First-principles data

| Compound | Symmetry | Theory | Remark | ΔE_mix vs. I-42d MgZnSe2 and I-42d MgZnS2 [meV atom⁻¹] |
|---|---|---|---|---|
| Mg2Zn2SeS3 | C2 | DFT (LDA) | doubtful: it includes the strain energy of another functional's geometry | 4.205 |
| MgSSeZn | Cc, #9 | PET-OMat-S (machine-learned potential) | - | 4.687 |